Calculated properties

Ca3ZnSi2 in Pnma | r²SCAN | atomic volume 24.9 Å3/atom
Zr5Ge3Si in #193 | r²SCAN | atomic volume 18.9 Å3/atom
Mg2AlSn in #11 | r²SCAN | atomic volume 23.3 Å3/atom
RbNa2TlBr6 in #146 | r²SCAN+rVV10 | atomic volume 32.6 Å3/atom
K3AgPb2O6 in #12 | r²SCAN | atomic volume 15.6 Å3/atom
Cs3(NH3)4F3 in #220 | r²SCAN | atomic volume 12.3 Å3/atom
Ti2Pd6Cu in #69 | r²SCAN | atomic volume 14.7 Å3/atom
Fe12NiGe3 in #221 | r²SCAN | atomic volume 12.0 Å3/atom